We ran DFT (r2SCAN) on an O atom (bonded to 2 Ga and 1 Zn; 2.87 Å from the defect) at an O vacancy holding one H (charge -1; as H on metal; the missing O was bonded to 2 In and 2 Zn; nearest metals In at 1.7 Å, Zn at 1.8 Å, In at 2.1 Å, Zn at 2.3 Å and Ga at 3.4 Å) in InGaZnO4 (amorphous, low density, 5.24 g/cm³) (remark: not checked against measurements; a learned potential made the glass; it may ionize in a larger cell; metals trap two of the electrons, and in HSE06 such forms are almost never as stable as charge +1; without the cell's charged background, about 0.2 eV higher per unit of positive charge; with the core hole its sign may differ) and found that its initial-state O 1s binding-energy shift (relative to its element's mean in the defect-free film) is 0.19 eV and its initial-state O 1s binding-energy shift (relative to the same atom without the defect) is 0.08 eV.